Computed values

Q: What does BEEF-vdW give for the Bi_Te defect (site 1 of 3) in α-As2Te3 in C2/m, no. 12 (Bi doping level: 16.7%)?
A: The calculated gap between filled and empty levels is 0.000 eV.

Q: What does HSE06 hybrid DFT give for the Ge_Sn defect in stannite-type Cu2CdSnSe4 (sublattice concentration 1/4)?
A: The calculated gap between filled and empty levels is 0.665 eV.

Task: estimate the HSE06 hybrid DFT result for the Bi_Mg defect in orthorhombic MgSiO3 perovskite (sublattice concentration 1/8) (remark: doubtful).
Answer: largest spin moment on one atom 0.213 μB

Task: estimate the PBEsol+DMFT result for TiCo3Al2 in Cmmm, no. 65.
Answer: largest lasting moment of a d shell in the paramagnet 0.242 μB and largest instantaneous moment of a d shell 1.586 μB

Q: What does r2SCAN meta-GGA give for MgAgCl3(10-10) surface in P-31m, no. 162 (11.4 Å thick layer)?
A: The ionization energy is 7.46 eV.

Task: estimate the HISS result for ordered PbSnS1.5Te0.5(100) surface in P-1, no. 2 (13.8 Å thick layer) (remark: doubtful: the cells may differ in a second way, such as a distortion that only some of them made, so their differences needn't come from the stated change).
Answer: calculated smallest direct gap 1.643 eV

Q: What does MS-B86bl give for Rh3Si in I4/mcm, no. 140?
A: The density of states within about 0.4 eV of the Fermi level is 0.779 states/eV per atom.

Q: What does HISS give for Hf substituting for Zr (11-fold site) in Zr6AuBi2 in P31m (1 in 18)?
A: The density of states within about 0.4 eV of the Fermi level is 0.481 states/eV per atom.

Q: What does SevenNet-0 (machine-learned potential) give for the Nb_Ti defect in TiCoAs in Pnma, no. 62 (sublattice concentration 1/8)?
A: The substitution energy is 0.82 eV.

Task: estimate the HSE06 hybrid DFT result for LaPdCd(10-10) surface in P-62m, no. 189 (19.8 Å thick layer).
Answer: calculated band gap 0.00 eV

Task: estimate the DFT (PBEsol) result for SrRhGa(101) surface in P4/nmm, no. 129 (11.2 Å thick layer).
Answer: density of states within about 0.2 eV of the Fermi level 0.799 states/eV per atom

Task: estimate the N12 result for the Y_Sc⁰ defect in YScCu in I4mm, no. 107 (27-atom cell, chemical potentials of the pure elements) (remark: doubtful: it includes the strain energy of another functional's geometry).
Answer: defect formation energy -0.03 eV

Q: What does DFT (PBEsol) give for a neutral Se vacancy in CrAsSe in Pca21 (24-atom cell, from the pure elements)?
A: The defect formation energy is 3.06 eV.

Task: estimate the DFT (PBEsol) result for a (100) film of Y2NBi (about 11 Å thick (on the ordered crystal's own axes), with Lu for the outermost Y).
Answer: calculated band gap 0.00 eV

Q: What does DFT (PBEsol) give for a neutral O vacancy (next to 1 Cu and 2 Ir) in IrCuO4 in I41md (24-atom cell, from the pure elements)?
A: The defect formation energy is 2.95 eV.

Q: What does rMS-RPBEl give for the V_I⁰ defect in K2FeO6I in Fm-3m, no. 225 (40-atom cell, chemical potentials of the pure elements) (remark: not the ground state; doubtful: it includes the strain energy of another functional's geometry)?
A: The defect formation energy is 6.13 eV.